DFT results

Q: What does DFT-LDA give for a (100) film of MgHfBi (~11 Å thick ({110} of the parent tetragonal lattice), outermost Mg replaced by Al)?
A: The theoretical band gap Eg is 0.00 eV.

Task: estimate the PET-OMat-S (machine-learned potential) result for Sr2Ni2As2N [C2/m].
Answer: bulk modulus B0 60 GPa

Q: What does HSE06 hybrid DFT give for a calcium dopant on a niobium site (Ca_Nb) in NbRu2Al [Fm-3m] (1/8 substitution)?
A: The density of electronic states g(E) within roughly 0.4 eV on either side of the Fermi level is 0.391 states/eV per atom.

Task: estimate the r2SCAN meta-GGA result for Zr4AlC2Sb [P-6m2].
Answer: density of electronic states g(E) within roughly 0.4 eV on either side of the Fermi level 0.390 states/eV per atom

Task: estimate the HLE16 result for a (001)-oriented surface of lanthanum orthoantimonate (LaSbO4) [C2/c] (4.1 Å thick film).
Answer: ionisation energy 7.07 eV

Q: What does r2SCAN+D3(BJ)-ATM give for LaIrGe [P213]?
A: The average volume per atom is 22.7 Å³ per atom.

Q: What does DFT (PBEsol) give for a neutral gallium monovacancy (V_Ga) (site 3 of 3) in ordered In0.625Ga0.375P0.5As0.5 [Cm] (32-atom supercell, referenced to the pure elements) (remark: doubtful)?
A: The ΔEf is 3.41 eV.

Q: What does r2SCAN+rVV10 give for WSnS4 [Cm]?
A: The unit-cell edge length a is 12.12 Å, the cell parameter along the b axis is 3.362 Å, the unit-cell parameter c is 6.253 Å, the mass per unit volume is 5.701 g/cm3, the average nearest-neighbor distance is 2.442 Å and the cell angle beta (conventional cell) is 99.88 °.

Task: estimate the r2SCAN meta-GGA result for Nb8Mn [I4/mmm].
Answer: density of electronic states g(E) within roughly 0.4 eV on either side of the Fermi level 1.097 states/eV per atom

Task: estimate the DFT (PBEsol) result for an arsenic dopant on a tin site (As_Sn) in MgLaSn [P63/mmc] (1/12 substitution).
Answer: density of electronic states g(E) within roughly 0.4 eV on either side of the Fermi level 0.395 states/eV per atom

Task: estimate the PET-MAD-S 1.6 (machine-learned potential) result for ScCu3Ag2 [R3m].
Answer: bulk modulus B0 92 GPa

Q: What does EAM (force field) give for trinickel aluminide (Ni3Al) [P63/mmc]?
A: The average volume per atom is 11.0 Å³ per atom.